Simulation summary

| Crystal | Case | Functional | Remark | Result |
|---|---|---|---|---|
| hafnon (HfO4Si) | defect pair of Ti substituting for Hf and a Hf vacancy defect, net charge -2 e | DFT-r2SCAN | such values missed their lab check | initial-state Si 2p core-level binding energy shift relative to the pristine crystal for an atom 4.0 Å from the defect center -0.43 eV |
| 4H-CSi | defect pair of Mg substituting for Si and a C vacancy defect, polytype 4H, defect charge -2, positions: C (4-fold Si coordination, 1.88-1.90 Å) and Si (4-fold C coordination, 1.88-1.89 Å) | DFT-r2SCAN | such values missed their lab check; the frozen core may make Si's shifts 10 to 20% too large | initial-state Si 2p core-level binding energy shift relative to the pristine crystal for an atom 2.2 Å from the defect center -0.37 eV; initial-state Si 2p core-level binding-energy shift relative to the perfect crystal (single atom 2.3 Å from the defect center, lower value of the 2 inequivalent sites at that distance) -1.58 eV; Si 2p BE(defective) − BE(pristine), initial state only, single atom, higher-valued of 2 kinds of site at 2.3 Å from the defect centre -0.47 eV; initial-state chemical shift of the Si 2p binding energy with respect to the defect-free host, averaged over 4 atoms located 3.2 Å from the center of the defect -1.00 eV |